DFT results

| Compound | Space group | Functional | Cell volume per atom [Å3/atom] |
|---|---|---|---|
| ScRu2Sb | Fm-3m | r2SCAN+rVV10 | 15.8 |
| σ-Nb2Al | - | r2SCAN meta-GGA | 17.1 |